At the DFT-PBEsol level, RuCaSi2 (space group P4/mmm) shows a direction-averaged ρλ of 14.03 10⁻¹⁶ Ω m², an in-plane ρ_0 × λ (⊥ c) of 13.89 10⁻¹⁶ Ω m², a (ρλ)_c of 14.31 10⁻¹⁶ Ω m², a polycrystalline Poisson's ratio ν (Hill average) of 0.272, a polycrystalline longitudinal elastic wave velocity v_l of 6.258 km s⁻¹ and a transverse elastic wave velocity in the polycrystal of 3.505 km s⁻¹. At the DFT-PBEsol level, InKS2 (space group I-4m2) shows a Debye temperature Θ_D from the average sound velocity of 233.3 K. According to DFT-PBEsol, BiLaO2Se (space group P21/m) (uniaxially strained by -3% along [001]) has a lowest zone-center optical phonon frequency (negative if imaginary) of 65.04 1/cm, an ε_∞ (isotropic average) of 7.393 and a directionally averaged long-wavelength refractive index of 2.719. At the SCAN level, YCoZnAl2 (space group I4mm) shows an electronic density of states near the Fermi level (within about 0.2 eV) of 0.737 states/eV per atom. At the PET-OMAD-S (machine-learned potential) level, magnesium metastannate (space group R32) shows a bulk modulus B of 154 GPa. According to DFT-HSE06, WZrGeS6 (space group P3m1) has an electronic density of states near the Fermi level (within about 0.2 eV) of 0.136 states/eV per atom. According to DFT-r2SCAN, RbSiH2 (space group C2) has a lowest zone-center optical phonon frequency (negative if imaginary) of 56.67 1/cm, an ε_∞ (isotropic average) of 3.181 and a directionally averaged long-wavelength refractive index of 1.784. At the rev-vdW-DF2 level, NaK2RbBr4 (space group P2/m) ((001) in-plane biaxial strain of -1.5%) shows an E(ε) − E(0) of 1.324 meV atom⁻¹ and a direction-averaged in-plane stress σ_ip (positive for tension) of -0.344 GPa.